Calculated properties

- Pm-3m YPd3(100) on I-42m Cu2CdGeSe4(001): r²SCAN+rVV10 (remark: this method failed a lab check: work of separation) work of separation W_sep 1.86 J m-2
- kesterite Cu₂ZnSnS₄(001) on top of rock-salt CdO(100): r²SCAN+rVV10 work of separation W_sep 0.99 J m-2, smallest cross-interface atomic separation 1.93 Å, interface dipole potential step ΔV 0.56 eV
- Cd(0001) on B₂O₃(011̄1) (trigonal boria structure): r²SCAN+rVV10 (remark: this method failed a lab check: a work of adhesion's change between two substrates) work of separation W_sep 0.25 J m-2, interfacial work of adhesion (bounded above by 2γ of the metal) 0.25 J m-2, contact angle 117 deg
- orthorhombic Mo₂C(010) on top of cubic RhSi(110): r²SCAN+rVV10 work of separation W_sep 3.73 J m-2, smallest cross-interface atomic separation 1.87 Å, contact potential difference Φ(film) − Φ(substrate) -0.70 eV
- Fm-3m PbTe(100) on I4/mmm Rb2CaH4(001): r²SCAN+rVV10 work of separation W_sep 0.39 J m-2, smallest cross-interface atomic separation 2.96 Å, interface dipole potential step ΔV 1.88 eV
- Cu(001) on WO₃(010) (monoclinic tungsten trioxide structure): r²SCAN+rVV10 (remark: this method failed a lab check: a work of adhesion's change between two substrates) work of separation W_sep 0.85 J m-2, interfacial work of adhesion (bounded above by 2γ of the metal) 0.85 J m-2, contact angle 126 deg
- NiAl(110) on Ta2C(0001) (anti-CdI2 structure): r²SCAN+rVV10 work of separation W_sep 4.43 J m-2, interfacial work of adhesion (bounded above by 2γ of the metal) 4.00 J m-2, contact angle 0 deg, interfacial spacing d 2.15 Å
- Ga(010) on TaN(11−20) (ε-TaN structure): r²SCAN+rVV10 work of separation W_sep 1.28 J m-2, interfacial work of adhesion (bounded above by 2γ of the metal) 1.28 J m-2, contact angle 92 deg, interfacial spacing d 1.90 Å
- P63mc ZnO(10-10) on P43212 ZnP2(001): r²SCAN+rVV10 work of separation W_sep 1.32 J m-2, smallest cross-interface atomic separation 1.99 Å, interface dipole potential step ΔV -0.16 eV
- zinc-blende ZnTe(110) on top of tetragonal MgF₂(110): r²SCAN+rVV10 work of separation W_sep 0.21 J m-2, smallest cross-interface atomic separation 2.29 Å, interface dipole potential step ΔV 0.23 eV
- Pnma Bi2S3(100) on P4mm BaTiO3(110): r²SCAN+rVV10 work of separation W_sep 0.69 J m-2, smallest cross-interface atomic separation 2.79 Å, interface dipole potential step ΔV 0.22 eV
- tetragonal Ni₃P(101) on top of orthorhombic As₂O₅(110): r²SCAN+rVV10 (remark: this method failed a lab check: work of separation) work of separation W_sep 1.70 J m-2
- cubic CsPbBr₃(100) on top of tetragonal Cs₂HgO₂(001): r²SCAN+rVV10 work of separation W_sep 0.38 J m-2, smallest cross-interface atomic separation 2.54 Å, interface dipole potential step ΔV 3.03 eV
- cubic DyH₂(111) on top of L12 NbIr₃(111): r²SCAN+rVV10 work of separation W_sep 3.01 J m-2, smallest cross-interface atomic separation 1.71 Å, contact potential difference Φ(film) − Φ(substrate) -2.31 eV
- hexagonal Ta₂AlC(0001) on top of orthorhombic SrSnO₃(001): r²SCAN+rVV10 (remark: this method failed a lab check: work of separation) work of separation W_sep 3.95 J m-2
- tetragonal Sn(101) on top of cubic PdCu₃(110): r²SCAN+rVV10 work of separation W_sep 2.66 J m-2, smallest cross-interface atomic separation 2.59 Å, contact potential difference Φ(film) − Φ(substrate) 0.04 eV